DFT results

compound	symmetry	theory	result
LaIn5	Immm	r2SCAN meta-GGA	formation energy per atom -0.39 eV per atom
SrZnF5	C2/c	r2SCAN meta-GGA	hole effective mass along the c axis 1.6 m0
C12H10Cd2N16	P-1	r2SCAN+rVV10	in-plane conduction-band effective mass 48 m0; electron DOS effective mass 17 m0; effective density of states at the conduction band edge at 300 K 1.8e+21 per cm³; energy separation to the next conduction band 0.96 eV; m_h 6.2 m0; hole effective mass parallel to the layers 6.2 m0
Ba2Zn3Ga5	P-4m2	r2SCAN meta-GGA	ρλ along the worst axis 29.7 ×10⁻¹⁶ Ω m²